First-principles data

| compound | case | theory | remark | thermochemical threshold energy at 0 K [eV] |
|---|---|---|---|---|
| gas-phase dissociative ionization e⁻ + (CH2SiCl2)2 → C2H4Cl3Si2⁺ (SMILES Cl[Si]1C[Si](Cl)(Cl)C1) (rearranged) + Cl + 2 e⁻ | parent molecule: 1,1,3,3-tetrachloro-1,3-disilacyclobutane | ωB97M-V//ωB97X-D3(BJ) | not checked against measurements | 11.90 |
| gas-phase dissociative electron attachment e⁻ + SiMe3(dmp) → SiMe2(dmp) + CH3⁻ | dmp: 3-dimethylaminopropyl | B2GP-PLYP-D3(BJ)//ωB97X-D3(BJ) | not checked against measurements | 3.86 |
| the gas-phase dissociative ionization e⁻ + SnMe(OH)3 → SnMe(OH)2⁺ + OH + 2 e⁻ | - | ωB97M-V//ωB97X-D3(BJ) | not checked against measurements | 11.13 |
| gas-phase dissociative electron attachment e⁻ + B(SiMe3)Cl2 → BCl2 + SiMe3⁻ | - | PBE0-D3(BJ)//ωB97X-D3(BJ) | not checked against measurements | 2.98 |
| gas-phase dissociative ionization e⁻ + nPrCOOH → CH3CH2CH2CO2 + H⁺ + 2 e⁻ | parent molecule: butyric acid | B2GP-PLYP-D3(BJ)//ωB97X-D3(BJ) | this method's mean absolute error is over its lab check's limit | 18.15 |
| gas-phase dissociative ionization e⁻ + CH2NH2 → CH2=NH⁺ + H + 2 e⁻ | parent molecule: aminomethyl radical | B2GP-PLYP-D3(BJ)//ωB97X-D3(BJ) | not checked against measurements | 11.41 |
| gas-phase dissociative ionization e⁻ + Mo(CO)4(PMe3) → Mo(CO)3(PMe3)⁺ + CO + 2 e⁻ | - | PBE0-D3(BJ)//ωB97X-D3(BJ) | not checked against measurements | 8.79 |
| dissociative electron attachment to gas-phase HfH2Cl yielding H⁻ and HfHCl | - | PBE0-D3(BJ)//ωB97X-D3(BJ) | not checked against measurements | 2.52 |
| the gas-phase dissociative ionization e⁻ + FeCl(CO)4 → FeCl(CO)3 + CO⁺ + 2 e⁻ | - | B2GP-PLYP-D3(BJ)//ωB97X-D3(BJ) | not checked against measurements; a ground state's spin is unsure | 15.28 |
| the gas-phase dissociative ionization e⁻ + Ga(iPr)2 → Ga(iPr) + iPr⁺ + 2 e⁻ | - | ωB97M-V//ωB97X-D3(BJ) | not checked against measurements | 8.27 |
| the gas-phase dissociative electron attachment e⁻ + As(SiH3)2 → As(SiH3)⁻ + SiH3 | - | PBE0-D3(BJ)//ωB97X-D3(BJ) | not checked against measurements | 1.11 |
| gas-phase dissociative ionization e⁻ + Si(OMe)3(OCH2CF3) → Si(OMe)3⁺ + OCH2CF3 + 2 e⁻ | - | r2SCAN-D4//ωB97X-D3(BJ) | not checked against measurements | 11.29 |
| the gas-phase dissociative ionization e⁻ + AlCl3(NCMe) → AlCl3⁺ + MeCN + 2 e⁻ | NCMe: acetonitrile | r2SCAN-D4//ωB97X-D3(BJ) | not checked against measurements | 12.40 |
| the gas-phase dissociative electron attachment e⁻ + PhCN → Ph + CN⁻ | parent molecule: benzonitrile | r2SCAN-D4//ωB97X-D3(BJ) | not checked against measurements | 1.81 |
| ionizing electron–ZnH(OH) collision producing ZnH + OH⁺ + 2e in the gas phase | - | PBE0-D3(BJ)//ωB97X-D3(BJ) | not checked against measurements | 17.14 |
| gas-phase DI process e⁻ + As(SH)3 → 2e⁻ + As(SH)2⁺ + SH | - | ωB97M-V//ωB97X-D3(BJ) | not checked against measurements | 9.85 |
| electron-impact ion-pair formation from gas-phase MoOI2 giving MoI2⁺ and O⁻ | - | CCSD(T)//ωB97X-D3(BJ) | not checked against measurements; some of this molecule's thresholds have a large triples correction | 13.39 |
| gas-phase dissociative ionization e⁻ + Ir(MeCp)(C4H6) → Ir(MeCp)⁺ + 1,3-C4H6 + 2 e⁻ | ligand: butadiene | ωB97M-V//ωB97X-D3(BJ) | not checked against measurements | 10.90 |
| electron-impact ion-pair formation from gas-phase C2H3 giving C2H2⁺ and H⁻ | parent molecule: vinyl radical | CCSD(T)//ωB97X-D3(BJ) | not checked against measurements | 12.11 |
| the gas-phase dissociative electron attachment e⁻ + ZrF3(NH2) → ZrF3⁻ + NH2 | - | r2SCAN-D4//ωB97X-D3(BJ) | not checked against measurements | 3.37 |
| gas-phase dissociative electron attachment e⁻ + Mo(iPrCp)H → Mo(iPrCp)⁻ + H | - | ωB97M-V//ωB97X-D3(BJ) | not checked against measurements; a ground state's spin is unsure | 2.23 |
| gas-phase dissociative electron attachment e⁻ + Ta(allyl)Cl4 → TaCl4 + allyl⁻ | - | B2GP-PLYP-D3(BJ)//ωB97X-D3(BJ) | not checked against measurements | 1.61 |
| the gas-phase dissociative electron attachment e⁻ + LaH3 → LaH2 + H⁻ | - | B2GP-PLYP-D3(BJ)//ωB97X-D3(BJ) | not checked against measurements | 2.28 |
| the gas-phase ion-pair formation e⁻ + SbH2Ph → SbHPh⁺ + H⁻ + e⁻ | - | r2SCAN-D4//ωB97X-D3(BJ) | not checked against measurements | 9.39 |